Simulation summary

DFT (PBE) run on GdHS in P-6m2 finished: volume = 15.7 Å³/atom
r²SCAN+rVV10 run on cubic perovskite CsCdBr3 in Pm-3m finished: net magnetic moment = 0.00 μB/atom
r²SCAN+rVV10 run on SbICl2 in P21/m finished: volume = 32.4 Å³/atom
r2SCAN meta-GGA run on KBaNbO4 in C2/m finished: net magnetic moment = 0.00 μB/atom
r2SCAN meta-GGA run on LiBa4Bi3O12 in Im-3m finished: density = 7.43 g/cm³, energy above competing phases = -29 meV/atom, cohesive energy = 4.53 eV/atom
r²SCAN+U run on BaFe2O4 in P6_322 finished: density = 4.56 g/cm³; vs lab value: BaFe2O4 (hexagonal, P63/mmc): density = 4.78 g/cm³ (298 K, X-ray)
r²SCAN+rVV10 run on NbBrF8 in C2 finished: net magnetic moment = 0.00 μB/atom
r2SCAN meta-GGA run on LiHfSn in P6_3/mmc finished: energy above competing phases = 42 meV/atom
DFT (PBE) run on DyBi2O4Br in P4/mmm (remark: 4f levels left out) finished: computed least direct gap = 1.75 eV
r²SCAN+U run on MnF2 in Fm-3m finished: largest atomic moment = 4.40 μB, magnetisation = 0.00 T, lead of parallel spins over the best other order = -6.8 meV per magnetic atom; vs lab value: MnF2 (rutile, P42/mnm): ordered moment = 5 μB (for Mn)
r2SCAN meta-GGA run on SrRhAs in P213 finished: volume = 23.2 Å³/atom
r2SCAN meta-GGA run on Rb4CoO2F3 in P2_1 finished: largest atomic moment = 2.50 μB, magnetisation = 0.00 T, lead of parallel spins over the best other order = -197 meV per magnetic atom
DFT (PBE) run on CaRu2Si2 in I4/mmm finished: volume = 17.1 Å³/atom
the filling of voids (a learned potential's choice of filling) run on NpNiGa5 in P4/mmm finished: Li atoms taken up per formula unit = 1
r²SCAN+U+rVV10 run on MnVO4 in C2/m, species: O2 finished: energy to give off O2 = 2.10 eV per molecule, mass that the first step gives off as O2 = 2.8 %
r2SCAN meta-GGA run on YWN3 in Pna2_1 finished: density = 8.68 g/cm³, cohesive energy = 6.48 eV/atom